BaMgPt$_2$Si (space group I$\bar{4}$m2) by DFT-LDA -> density of states within about 0.2 eV of the Fermi energy 0.534 states/eV per atom
Sc$_2$AsTe (space group P6$_3$/mmc), (0001) plane strained biaxially by -1% by DFT-LDA -> density of states within about 0.2 eV of the Fermi energy 0.503 states/eV per atom, strain-induced change in total energy 1.949 meV/atom, mean in-plane stress σ$_∥$ (positive = tensile) -1.424 GPa